Simulation summary

Task: estimate the r²SCAN+rVV10 result for Ba12FeSi3S20 in Pm, #6.
Answer: shear modulus G 24.0 GPa, Young's modulus of elasticity 61.4 GPa, Poisson ratio 0.28, crystallographic density Dx 4.17 g/cc, B 45.4 GPa and Ranganathan–Ostoja-Starzewski anisotropy index 0.09

Task: estimate the r²SCAN+rVV10 result for C4H6CuN3 in I-42d, #122.
Answer: conduction-band effective mass 2.80 m0

Q: What does r2SCAN meta-GGA give for HfTi5Sn3 in P63/mcm, #193?
A: The Hf 5d electron count per atom (filled states) is 3.3, the occupied Hf 5d band centre relative to EF is -1.86 eV, the Ti 3d electron count per atom (filled states) is 3.0, the occupied Ti 3d band centre relative to EF is -1.41 eV, the Sn 5s electron count per atom (filled states) is 1.3 and the occupied Sn 5s band centre relative to EF is -8.33 eV.

Q: What does r2SCAN meta-GGA give for In6Ga8Sn in R-3, #148?
A: The formation enthalpy is 0.1 eV per atom.

Task: estimate the r²SCAN+U result for Cu3Sc2(SeO3)6 in P21/c.
Answer: scandium electric field gradient (Vzz) 2.04 ×10²¹ V/m², EFG asymmetry parameter η at the Sc site 0.22, Sc quadrupolar coupling constant CQ (absolute value) 10.9 MHz and highest pure quadrupole resonance frequency of scandium 2.32 MHz

Q: What does r2SCAN meta-GGA give for Zn5Ga8Al in I-4?
A: The small-sphere absorption in water over the 400–700 nm range is 4.9 μm²/μm³ and the small-sphere absorption in water over the 700–1350 nm range is 1.5 μm²/μm³.

Q: What does r2SCAN meta-GGA give for Ca2NiAu3Al4 in P-4m2, #115?
A: The interband part of Im ε(ω) at a photon energy of 3 eV is 6.9 and the interband part of Im ε(ω) at a photon energy of 5 eV is 5.4.

Q: What does r2SCAN meta-GGA give for MoCrB2 in I41md?
A: The molybdenum electric field gradient (Vzz) is -1.55 ×10²¹ V/m², the EFG asymmetry parameter η at the Mo site is 0.63, the Mo quadrupolar coupling constant CQ (absolute value) is 0.826 MHz, the highest pure quadrupole resonance frequency of molybdenum is 0.233 MHz, the chromium electric field gradient (Vzz) is 1.12 ×10²¹ V/m² and the EFG asymmetry parameter η at the Cr site is 0.13.

Q: What does r²SCAN+rVV10 give for C24H18Cl4N2O8 in P-1, #2?
A: The average Bader charge of C is 0.40 e, the average Bader charge of H is 0.21 e, the average Bader charge of O is -1.20 e, the average Bader charge of N is -1.37 e and the average Bader charge of Cl is -0.24 e.

Task: estimate the r2SCAN meta-GGA result for ScWN3 in P21/m, #11.
Answer: shortest W–N bond length 1.84 Å and shortest Sc–N bond length 2.21 Å

Q: What does r²SCAN with spin–orbit coupling give for Ba8In8O19 in Cm, #8?
A: The valence-band spin-splitting energy is 2 meV and the energy separation of the spin-split conduction bands is 0.00 meV.

Task: estimate the r2SCAN meta-GGA result for Gd3Al2 in P42/mnm, #136.
Answer: cell volume per atom 27 Å^3/atom